Computed values

With BLYP, we obtain for La5Lu3Sb8 (R-3m) a computed band gap of 0.00 eV.

With DFT (PBEsol), we obtain for Sn2GeSi5 (Amm2) a volume of 23.6 Å³ per atom.

With RPA@r2SCAN, we obtain for PtIrGe₂Si₂ (R3̄m, no. 166) an energy of formation of -0.28 eV per atom.

With DFT (PBEsol), we obtain for CrW₂ZrC₄ (R3m, no. 160) a density of states within about 0.2 eV of the Fermi level of 0.465 states/eV per atom, a spin polarisation near the Fermi level of 36.44 % and a largest spin moment on one atom of 1.539 μB.